Computed values

[r2SCAN meta-GGA] B1 Cs1 O2 (space group R-3c, No. 167): mean Bader basin volume V_Bader of Cs = 35.2 Å3, mean Bader basin volume V_Bader of B = 1.9 Å3, mean Bader basin volume V_Bader of O = 18.9 Å3
[r2SCAN meta-GGA] NpSn3 (space group Pm-3m): mass density = 9.60 g/cm^3